Computed values

Task: estimate the rSCAN result for ordered Ge0.75Si0.25 (P3m1) (+0.75% biaxial strain in the (0001) plane).
Answer: energy relative to the unstrained structure 1.499 meV per atom and mean in-plane normal stress in the tension-positive convention 1.452 GPa